Crystal  Symmetry  System  Theory  Remark  κL at 200 K [W/(m·K)]  κL at 400 K [W/(m·K)]  κL at 600 K [W/(m·K)]
3C-SiC  F-43m  Ni on C's site, charge +2, Ni relaxed off the site, like an interstitial beside a vacancy, no free-carrier scattering, 1e20 defects/cm³  r2SCAN + T-matrix and Boltzmann transport  this method missed its lab check on dopants that give free carriers; the defect's scattering is probably a little low; may not be converged in the phonon mesh  237  144  107
cubic diamond (C)  -  substitutional scandium atom, +1 charge state, 1 × 10²⁰ defects per cm³, excluding phonon scattering by free carriers  PBEsol (partly with r2SCAN force constants) + T-matrix and Boltzmann transport  the same calculation in r2SCAN missed its lab check on dopants that give free carriers; rough, as its electronic state depends on the k-points; rough, as it relaxed to another structure than r2SCAN's; that move may be an artifact of one k-point; rough, as its distortion may be an artifact of one k-point  818  387  337